When a Zn atom (bonded to 4 O; 3.54 Å from the defect) at interstitial H (charge -1; as H on metal; nearest metals Zn at 1.6 Å, Zn at 1.8 Å, Zn at 3.1 Å, Zn at 3.2 Å and Ga at 3.3 Å) in a-GaZnO (Ga:Zn = 1:5) is calculated with r2SCAN (remark: not checked against measurements; a learned potential made the glass; usually not the lowest form at this charge; without the cell's charged background, about 0.2 eV higher per unit of positive charge; with the core hole its sign may differ), the Zn 1s XPS binding energy shift (initial-state approximation) referenced to the mean of all Zn sites in the defect-free film is -0.29 eV and the Zn 1s binding energy shift in the initial-state approximation, relative to the same atom without the defect is 0.01 eV.
We ran r2SCAN on a Zn atom (bonded to 5 O; 3.81 Å from the defect) at interstitial H (charge -1; as H on metal; nearest metals Zn at 1.6 Å, In at 1.9 Å, Zn at 2.7 Å, Zn at 3.0 Å and Zn at 3.1 Å) in a-InZnO (In:Zn = 1:3) (remark: not checked against measurements; a learned potential made the glass; usually not the lowest form at this charge; without the cell's charged background, about 0.2 eV higher per unit of positive charge; with the core hole its sign may differ) and found that its Zn 1s XPS binding energy shift (initial-state approximation) referenced to the mean of all Zn sites in the defect-free film is 0.04 eV and its Zn 1s binding energy shift in the initial-state approximation, relative to the same atom without the defect is 0.08 eV.